Calculated properties

Crystal & Symmetry & System & Functional & Remark & Result \\
\hline
PdSn$_{4}$ (110) surface & Ccce & slab thickness = 8.6 Å & PBEsol & - & mean density of states in a window of roughly ±0.2 eV centred on E$_{F}$ 0.449 states/eV per atom \\
HZO (001) surface & P2$_{1}$ & slab thickness = 10.5 Å & MACE-MPA-0 (machine-learned potential) & - & surface energy per unit area 2.32 J/m^2 \\
HgZnSSe & P3m1 & (11-20) surface, 4.0 Å film & PBEsol & - & surface energy per unit area 0.19 J/m^2 \\
Ga$_{5}$PAs$_{4}$ (11-20) surface & R3m & slab thickness = 6.0 Å & LDA & doubtful: it includes the strain energy of another functional's geometry & surface energy per unit area 0.86 J/m^2 \\
Sn$_{3}$PbSe$_{4}$ & Pm-3m & - & r²SCAN+rVV10 & - & computed energy gap between occupied and unoccupied states 0.000 eV \\
TaHfS2Te2 & P2/m & 2D sheet, 2-layer & rev-vdW-DF2 & - & computed band gap 0.00 eV \\
CdZn$_{5}$O$_{6}$ & R3 & V$_{\mathrm{O}}^{0}$ defect (site 2 of 4), pure-element reservoirs, 24-atom supercell & SevenNet-l3i5 (machine-learned potential) & - & energy of formation 3.38 eV \\
GeSb$_{2}$Se$_{2}$Te$_{2}$ & R-3m & - & LDA & doubtful: it includes the strain energy of another functional's geometry & E$_{f}$ -0.07 eV/atom \\
Ag$_{3}$Cu$_{3}$In$_{2}$ & Pmm2 & - & PBEsol & - & ρ 9.337 g/cm³ \\
CoNiGe$_{2}$Si$_{2}$ (11-20) surface & R3m & slab thickness = 7.8 Å & r²SCAN & - & mean density of states in a window of roughly ±0.2 eV centred on E$_{F}$ 0.390 states/eV per atom \\
Bi$_{4}$S$_{3}$Se$_{3}$ & Pm & - & rVV10 & - & hole effective mass m$_{h}$* harmonically averaged over directions 0.760 m0 \\
fluorite-type PtIn$_{2}$ & - & Al$_{\mathrm{In}}$ defect, substituted fraction x = 1/16 & r²SCAN & - & mean density of states in a window of roughly ±0.4 eV centred on E$_{F}$ 0.404 states/eV per atom \\